compound & case & method & remark & result \\
\hline
bilayer of GaSe-type In2SSe (S-In-In-Se from the bottom) in AbbA CaaC stacking & sites labeled bottom to top, uppercase for anions and lowercase for cations & optB86b-vdW & not checked against measurements & electrostatic potential jump from the vacuum below to the vacuum above 395.0 mV; interlayer shear mode (SM) frequency for rigid layers 13.6 1/cm; LB mode frequency (rigid-layer approximation) 24.6 1/cm \\
bilayer of SnSSe (S-Sn-Se from the bottom) on GaSe midway between AbbA BcA and AbbA CaB stacking & sites labeled bottom to top, uppercase for anions and lowercase for cations, strained to the same lattice parameter & rev-vdW-DF2 & not checked against measurements & electrostatic potential jump from the vacuum below to the vacuum above 197.4 mV \\
a bilayer of GaSe-type Ga2SSe (S-Ga-Ga-Se from the bottom) on GaSe in AbbA AbbA stacking & sites lettered from the bottom, anions in capitals, strained to a common lattice & HSE06-D3(BJ) on r²SCAN+rVV10 geometries & not checked against measurements & electrostatic potential jump from the vacuum below to the vacuum above 236.0 mV \\